formula	space group	system	theory	remark	result
Y4N2STe2	No. 12	neutral H interstitial, 27-atom cell	r²SCAN+D3(BJ)-ATM	-	calculated widest gap near the Fermi level 1.007 eV; calculated gap between filled and empty levels 0.000 eV
Ge4S2SeTe	No. 11	-	WC	doubtful: it includes the strain energy of another functional's geometry	formation energy -0.21 eV/atom
RbK2OsO4	No. 119	-	rMS-RPBEl	-	net magnetic moment 0.12 μB/atom
NiCu4Al2	Cm	(010) surface, 7.1 Å film	DFT-PBEsol	-	work function 4.63 eV
Ta2AgF12	P-1	sheet, 1 layer	HSE06+D3(BJ)	doubtful: it includes the strain energy of another functional's geometry	formation energy -2.78 eV/atom
Mo12PtAg2Al	No. 10	neutral vacant Mo site (next to 2 Ag, 1 Al, 10 Mo and 1 Pt), 32-atom cell, from the pure elements	SevenNet-0 (machine-learned potential)	-	formation energy 1.93 eV
MgZr6Al	No. 123	Mn incorporated on the Mg sublattice, 1 in 4	BEEF-vdW	-	substitution energy 0.41 eV
Ag14GaSn	Amm2	neutral Ag interstitial, 32-atom cell	SG4	-	density of states within about 0.4 eV of the Fermi level 0.258 states/eV per atom
Pd4Cu3Sn2	No. 12	-	DFT-HSE06	-	bulk modulus 144 GPa
IrSnSe	No. 14	(010) surface plane, 9.5 Å film	mTASK	doubtful: the gap is so narrow that the bands may be crossed or inverted	calculated smallest direct gap 0.149 eV
BaHfAs2	No. 12	-	HISS	-	volume 26.5 Å³/atom
rock salt CdO	-	Ga incorporated on the Cd sublattice, 1 in 16	DFT-HSE06	-	substitution energy -1.08 eV